Computed values

[WC] Ti2V2C3 (space group R3m, #160), -1% isotropic strain within the (0001) plane: DOS near E_F (about ±0.2 eV) = 0.478 states/eV per atom
[r2SCAN] Zr2Ti4FeAs2 (space group Amm2, #38): atomic volume = 16.9 Å3/atom